Computed values

| formula | method | remark | thermochemical reaction threshold ΔE(0 K) [eV] |
|---|---|---|---|
| the gas-phase ion-pair formation e⁻ + SiCl3(NEt2) → SiCl2(NEt2)⁺ + Cl⁻ + e⁻ | B2GP-PLYP-D3(BJ)//ωB97X-D3(BJ) | not checked against measurements | 7.61 |